Calculated properties

compound	symmetry	case	functional	cleavage energy [J/m²]
PbZnTe$_{2}$	R3m	isolated sheet, 3 layers	r2SCAN+D3(BJ)	0.27